compound; space group; case; method; remark; result
gas-phase ion-pair formation e⁻ + FeCp(CO) → Fe(CO)⁺ + Cp⁻ + e⁻; -; -; B2GP-PLYP-D3(BJ)//ωB97X-D3(BJ); "not checked against measurements; spin-contaminated"; thermochemical threshold at 0 K 8.40 eV
beta-trisilicon tetranitride; -; Ge-on-N substitution (Ge_N), charge 0, spin 1/2, on the N site with 3 Si at a mean 1.73 Å, about C3h symmetry, nucleus: Si with 4 N at 1.74 to 1.76 Å, 3.37 Å from the atom with the most spin, mean of 6 alike; HSE; this charge is never the stable one; "atomic spin population (Voronoi partitioning) 0.002 electrons; l = 1 component of the spin population in the atom's PAW sphere -0.001 electrons"
w-Al₀.₆₇Sc₀.₃₃N:La with La at 8.33% of cation sites; -; (0001) film at +1% biaxial strain, one quasi-random Al28Sc16La4N48 cell; r2SCAN+rVV10; -; "Al effective coordination number 4.0; mean bond length around Al 1.925 Å; Sc effective coordination number 4.1; mean bond length around Sc 2.104 Å; La effective coordination number 4.1; mean bond length around La 2.349 Å"
clean Cu(111) surface; -; reaction HCOOH → CHO2* + H* (by C-H scission), 0.88 nm² cell; RPBE//r2SCAN+rVV10; r2SCAN+rVV10 missed its lab check on barriers; "E_a from the adsorbed state 1.42 eV; transition-state level, with the zero of energy at the separated reactants 1.56 eV"
CO on Se's site in free-standing monolayer 2H-WSe2; -; -; r2SCAN+rVV10; such values missed their lab check; "E(1-/2-) - E_VBM 2.20 eV; E_CBM - E(1-/2-) -0.49 eV; absolute (-1/-2) transition level (vacuum level = 0) -3.15 eV"
titanium monoaluminide; P4/mmm; free-standing 0.95 nm diameter [001] nanowire, indices of the four-atom cell, 18 atoms per repeat, as Al9Ti9; r²SCAN; "magnetic here, unlike the bulk, perhaps spuriously; a lower magnetic state may have been missed"; "maximum atomic magnetic moment 1.32 μ_B; lowest site magnetic moment (largest moment taken as positive) -0.24 μ_B; net magnetic moment per 18-atom cell (sum of atomic moments) 5.67 μ_B"
Si–Si bond scission by NH₂O⁻ in water for the silicon model cluster Si(SiH₃)₂(OH)–SiH₃; -; 3 further explicit waters, etchant at 1 mol/L, associative path; ωB97M-V/SMD//B3LYP-D4; "this method missed its lab check; the change with temperature is unreliable"; "activation free energy at 80 °C (largest rise from the reactants or any earlier minimum) 36.2 kJ/mol; log10(k_Eyring/s⁻¹) per bond at 80 °C with 1 mol/L etchant 7.5"
otherwise H-covered (0001) surface of 4H-SiC; -; "reaction PH2* → PH* + H* (decomposition of an adsorbed fragment; the group's H moves to a surface Si atom that is two bonds from its site) at two neighbouring top atoms (Si-PH2 and bare Si), 0.98 nm² cell"; r2SCAN+rVV10; -; "d(H–Si) at the TS (bond formed) 1.80 Å; TS bond length of the P–H bond that is cleaved 1.75 Å; lower limit of the transition-state imaginary frequency 1118 cm-1"
one Nb atom on substrate-free monolayer 1H-MoS₂ with a Mo-centred vacancy complex that includes all six S neighbours, three from each face; -; -; r2SCAN+rVV10; "this method missed its lab check; includes a lasting relaxation of the sheet; the empty opening is metastable"; "binding energy at the most stable site, relative to the free atom (positive = bound) 8.34 eV; energy of the transition state for crossing the sheet, with the free atom as zero -7.71 eV; energy relative to bulk Nb at its deepest site -1.57 eV; energy of the penetration transition state referenced to bulk Nb -0.95 eV; most favourable site energy, adatom on the perfect sheet taken as zero -5.68 eV; energy relative to an adatom on the pristine sheet at the transition state for passing through -5.05 eV"
near-interface V_N in a SiO₂/Si₃N₄ stack; -; 5.8 Å into the amorphous Si3N4 from interface 1, at a site bonded to 3 Si; HSE; one site in one model; "total spin magnetic moment (q = -2) 1 μ_B; minimum Si–Si distance across the vacancy (q = -2) 2.38 Å; Hirshfeld spin population of the most spin-polarized atom, Si, charge state -2 0.59 μ_B"
fragmentation of a free TaBr molecule into Ta⁺ + Br⁻ by inelastic electron scattering; -; -; B2GP-PLYP-D3(BJ)//ωB97X-D3(BJ); "not checked against measurements; includes a large, rough spin-orbit shift; a ground state's spin is unsure; spin-contaminated; an atom's spin-orbit lowering may be too small"; thermochemical threshold at 0 K 7.97 eV
BN; F-43m; O on N's site, net spin 1 μB at charge 0 and 0 μB at charge -1; DD-r2SCAN; "one charge is never the lowest (negative U); such values missed their lab check"; "vertical optical ionization energy, electron to the conduction band, initial charge state -1 2.94 eV; vertical emission energy for radiative capture of a hole by the defect in charge state -1 3.74 eV"
gaseous BeMe; -; name: methylberyllium; ωB97X-D3(BJ); -; internuclear separation R(Be–C) 1.692 Å
amorphous In-Ga-Zn oxide (In:Ga:Zn = 1:3:2); -; defect-free; HSE06 ΔSCF on r2SCAN geometries; "such values missed their lab check; a learned potential made the glass"; "change in the mean binding-energy difference O 1s less Ga 2p (relative to crystalline β-Ga2O3, mean over 6 quenched samples) -0.20 eV; change in the mean binding-energy difference O 1s less Ga 2p (relative to crystalline β-Ga2O3, lowest of 6 quenched samples) -0.29 eV; change in the mean binding-energy difference O 1s less Ga 2p (relative to crystalline β-Ga2O3, highest of 6 quenched samples) -0.07 eV; 1σ of Δ⟨E_B(O 1s) − E_B(Ga 2p)⟩ over 6 quenched samples 0.08 eV; change in the mean binding-energy difference O 1s less In 3d (relative to crystalline In2O3, mean over 6 quenched samples) 0.21 eV; change in the mean binding-energy difference O 1s less In 3d (relative to crystalline In2O3, lowest of 6 quenched samples) 0.04 eV"
rutile titania; P4₂/mnm; Al-on-Ti substitution (Al_Ti), charge +1, spin 1, about Cs symmetry, nucleus: Al with 6 O at 1.87 to 1.95 Å, part of the defect, 1.95 Å from the atom with the most spin; HSE; -; "atomic spin population (Voronoi partitioning) -0.013 electrons; net s-electron spin within the atom's projector augmented-wave sphere -0.005 electrons; l = 1 component of the spin population in the atom's PAW sphere -0.008 electrons; integrated d spin density inside the atomic PAW sphere -0.003 electrons"
gaseous Re(NMe2); -; name: (dimethylamido)rhenium; binary-encounter-Bethe (BEB) theory on Hartree-Fock orbitals with an ωB97M-V threshold; "not checked against measurements; Hartree-Fock's electronic state may differ from DFT's"; "rate coefficient for ionization by electron impact (Maxwell–Boltzmann distribution, k_BT_e = 2 eV) 1.2e-15 m³/s; rate coefficient for ionization by electron impact (Maxwell–Boltzmann distribution, k_BT_e = 3 eV) 5.9e-15 m³/s; rate coefficient for ionization by electron impact (Maxwell–Boltzmann distribution, k_BT_e = 5 eV) 2.7e-14 m³/s; rate coefficient for ionization by electron impact (Maxwell–Boltzmann distribution, k_BT_e = 10 eV) 1.1e-13 m³/s"